Q: What does r2SCAN give for Ba2V2TeO10 [Pbca]?
A: The me*[100] is 2.9 m_0, the electron effective mass along [001] is 13 m_0 and the me*[010] is 27 m_0.

Q: What does r2SCAN give for KVNiAs2 [I-4m2, #119]?
A: The me* is 1.60 m_0.